First-principles data

YGdAl4 (space group F-43m) by r2SCAN → formation energy -0.6 eV/atom
trigonal YZn2Ge2 (space group P-3m1) by MS2 (remark: doubtful: it includes the strain energy of another functional's geometry) → formation energy -0.4 eV/atom
LiNa2BiBr6 (space group R3) by PET-MAD-S 1.6 (machine-learned potential) → formation energy -1.5 eV/atom
hexagonal Sr3ZnAl3Si2 (space group P-62m) by revTPSS → formation energy -0.3 eV/atom
tetragonal Cr2PtAu5 (space group I4/mmm) by r2SCAN → formation energy -0.1 eV/atom
trigonal TiSb2Rh9 (space group P-3m1) by r2SCAN → formation energy -0.4 eV/atom
orthorhombic TiWRuAl3 (space group Amm2) by GAM → formation energy -0.3 eV/atom
hexagonal RbY2TlTe4 (space group P-6m2) by SCAN (remark: doubtful: it includes the strain energy of another functional's geometry) → formation energy -1.4 eV/atom
orthorhombic Ti2NbGe6 (space group C222) by HSE06 → formation energy -0.4 eV/atom
cubic ZrNiCuIn (space group F-43m) by RPA@r2SCAN → formation energy -0.4 eV/atom
hexagonal Co6ZnGaSi4 (space group P6/mmm) by AM05 (remark: doubtful: it includes the strain energy of another functional's geometry) → formation energy -0.5 eV/atom
monoclinic Ga3Al2N4P (space group Cm) by WC (remark: doubtful: it includes the strain energy of another functional's geometry) → formation energy -0.7 eV/atom
hexagonal Fe6BSiGe (space group P-6) by LDA (remark: doubtful: it includes the strain energy of another functional's geometry) → formation energy -0.3 eV/atom
monoclinic Ru3Cu2Al5 (space group P2/m) by MACE-MPA-0 (machine-learned potential) → formation energy -0.6 eV/atom
tetragonal MgIn2S4 (space group P-42m) by TM → formation energy -0.9 eV/atom
monoclinic Pb3Zn2Te5 (space group C2/m) by PET-OMAD-S (machine-learned potential) → formation energy -0.3 eV/atom